DFT results

PBEsol ΔSCF on r2SCAN+rVV10 geometries predicts that a C atom (in C9H23HfN2O; bonded to 3 H and C; one of 4 alike) of the adsorbed product of the step O-Hf(NEtMe)3* + iPrOH → O-Hf(NEtMe)2(OiPr)* + HNEtMe (earlier: Hf(NEtMe)4 binds at O-H and loses NEtMe as HNEtMe) on (101) face of alpha-cristobalite SiO₂ carrying 4.9 hydroxyls per square nanometre as single silanols (areal coverage of 0.61 per square nanometer) (remark: not checked against measurements; the product may have lower forms) has a core-level C 1s binding-energy shift (relative to C bonded to 3 H and C in gaseous iPrOH) of -0.72 eV.

LC-ωPBE gives a Si dangling bond with three Si back-bonds in the near-interface region of Si(001) covered by HfO₂ (0.6 Å into the Si from interface 1, the upper (001) face of Si against HfO2, total charge 0, reaction: Si• + H2O → Si-OH + H) (remark: one path at one site in one model; the released atom ends up bonded, not free; an end point may not be fully relaxed; not checked against measurements) an energy of the initial state relative to the neutral dangling bond alone and H2O in the gas of -0.07 eV and an energy of the final state relative to the neutral dangling bond alone and H2O in the gas of 0.35 eV.

r2SCAN on r2SCAN+rVV10 geometries gives intact adsorbed pyridine on adsorbate-free Ir(111) (areal coverage of 0.98 per square nanometer) a work function with the adsorbate of 4.63 eV.

HSE06 on r2SCAN geometries gives an O atom (bonded to 3 In and 1 Zn; 3.74 Å from the defect) at an O vacancy (charge +2; the missing O was bonded to 3 In and 1 Zn; nearest metals In at 2.5 Å, In at 2.5 Å, In at 2.6 Å, Zn at 2.7 Å and In at 3.3 Å) in amorphous InGaZnO_x (In/Ga/Zn molar ratio 10/1/1) (remark: such values missed their lab check; a learned potential made the glass) a quadrupole coupling C_Q of ¹⁷O of -1.25 MHz.

RPBE//rev-vdW-DF2 predicts that Si₂H₆ on the Mo/Si-terminated (110) surface of tetragonal MoSi₂ (remark: the same calculation in rev-vdW-DF2 missed its lab check; an adsorbate has partly split) has an adsorption energy (negative if bound) of -1.16 eV and a formation energy (against SiH4(g) and H2(g)) of -1.04 eV.

LAK on r2SCAN geometries gives an O atom (bonded to 1 In and 2 Ga; to 2 In and 1 Ga without the defect; 2.70 Å from the defect) at interstitial H (charge -1; as a hydroxyl; nearest metals Zn at 2.4 Å, Ga at 2.4 Å, Ga at 2.8 Å, Ga at 3.4 Å and Ga at 3.6 Å) in amorphous InGaZnO₄ generated with a cooling rate of 270 K/ps (remark: such values missed their lab check; a learned potential made the glass; metals trap two of the electrons, and in HSE06 such forms are almost never as stable as charge +1; includes a lasting rearrangement of the glass) a quadrupole coupling C_Q of ¹⁷O of 4.95 MHz.

r2SCAN+rVV10 gives the band of the skeletal bend at NH bonded to C and two Cu (mixed with the bend of NH bonded to C and two Cu; one mode per cell) at the reacting site after the step aniline → NHPh* + H* (aniline dissociates at a bond to H) on adsorbate-free Cu(111) (cell area 0.9 nm²) (remark: such values missed their lab check in r2SCAN+rVV10; the product may have lower forms) a harmonic wavenumber of 470 cm-1.

r2SCAN predicts that a single interstitial V atom in a-SiO₂ (charge state +1, ground-state site in each structural model, averaged over models) (remark: this method missed its lab check; a learned potential made the glass) has a distance from V to its nearest atom of 2.19 Å.

r2SCAN+rVV10 gives AsH3 adsorbed on amorphous HfO2 with 6.7 OH per nm² (coverage 0.84 per nm², intact) (remark: one small patch, and a learned potential made the glass) a shortest bond from adsorbate As to surface Hf of 3.15 Å and a largest change in As-H bond length on adsorption of -0.007 Å.

HSE06 on r2SCAN+rVV10 geometries gives Gd-substituted m-phase Hf₀.₅Zr₀.₅O₂ (P21/c) with a Gd cation fraction of 6.25% and a compensating O-vacancy fraction of 1.56% (lattice-matched to the polar phase's (001) plane under +3% biaxial strain, own minimum-energy orientation, cation disorder from a single Hf₁₅Zr₁₅Gd₂O₆₃ SQS) (remark: not checked against measurements; 4f levels left out) a calculated band gap (counting any defect levels) of 5.3 eV.

r2SCAN+rVV10//rev-vdW-DF2 predicts that the reaction CoCp(CO)* → Co(Cp)* + CO* on Co/Si-terminated CoSi(100) (remark: this method puts whole depositions too far uphill; the slab's lower magnetic state isn't used) has a reaction energy (each species adsorbed separately) of -0.68 eV.

r2SCAN+rVV10 predicts that the band of the antisymmetric Al-O stretch of O bonded to three Al and Hf (mixed with the skeletal bend at Al bonded to six O; one mode per cell) at the reacting site after the step HfCl4 → HfCl3* + Cl* on bare α-Al2O3(0001) (1.4 nm² cell) (remark: not checked against measurements; the product may have lower forms) has an infrared intensity (per cell, field normal to the surface) of 40 km/mol.